First-principles data

| crystal | system | method | remark | (+2/0) charge transition level above the Si VBM [eV] |
|---|---|---|---|---|
| substitutional P on the Si site with added H near the SiO$_2$/Si(001) interface | distance from interface 1 into the Si: 3.7 Å | DFT-HSE06 | one site in one model; this method missed its lab check | 0.21 |